Computed values

According to r2SCAN+rVV10, AgMgGaSe3 (space group I-42d) has a magnetization M of 0.00 μB per atom.

According to the study of doping limits (r2SCAN, against HSE06's band edges), orthorhombic Lu₂BaO₄ (space group Cmcm) has an n-type doping limit below the conduction band minimum of -0.38 eV and a p-type dopability limit above the valence band edge of 0.63 eV.

At the r2SCAN+rVV10 level, the (001) facet of chalcopyrite CdGeP₂ shows a surface energy of 0.97 J/m².

According to r2SCAN, the (0001) facet of hexagonal TiZr₂N (space group P6₃/mmc) has a surface energy of 1.81 J/m².

At the r2SCAN+rVV10 level, the (11-21) surface of Cs3K (space group P63/mmc) (remark: perhaps lowered by a distortion) shows a surface energy of 0.11 J/m².

According to r2SCAN+rVV10, the (111) surface of RbCeCuTe4 (space group P4/nmm) has a surface energy of 0.47 J/m².

At the r2SCAN+rVV10 level, La4Se7S (space group P1) shows a volumetric mass density of 6.17 g/cm³, a decomposition energy (negative if stable) of 4 meV per atom and a cohesive energy (E_coh) of 5.29 eV atom⁻¹.

At the PBEsol level, the (211) surface of Sc2GaAl (space group Fm-3m) shows an E_vac − E_F of 3.53 eV.